First-principles data

r2SCAN predicts that Cu2AlRhO4 (space group P2/m) (temperature: 300) has a lattice thermal conductivity in its best direction at 300 K by the Boltzmann equation in r2SCAN of 56.11 W/(m K), a mean lattice thermal conductivity with one isotope of each element at 300 K by the Boltzmann equation in r2SCAN of 44.70 W/(m K), a share of the heat-carrying phonons' scattering that is by four-phonon collisions at 300 K by the Boltzmann equation in r2SCAN of 14 %, a free path beyond which half of the heat is carried at 300 K by the Boltzmann equation in r2SCAN of 97.1 nm, a lattice thermal conductivity along a at 300 K by the Boltzmann equation in r2SCAN of 32.01 W/(m K) and a lattice thermal conductivity along b at 300 K by the Boltzmann equation in r2SCAN of 43.76 W/(m K).